Q: What does r²SCAN+rVV10 give for SiO2(101)-supported Mo_5 (α-cristobalite phase, 2.4 –OSiMe3 and 2.4 –OH per nm² of surface) (minimum-energy piled-up or vertical arrangement) (remark: may include a change of the surface itself; an atom lies within the surface)?
A: The shortest Mo-Mo distance within the cluster is 2.20 Å, the shortest distance to a surface H atom is 2.11 Å, the net Bader charge on the cluster is 0.36 e, the net Hirshfeld spin moment on the cluster is 0.0 μB and the adhesion energy against the free cluster frozen in this shape (positive if bound) is 2.60 eV.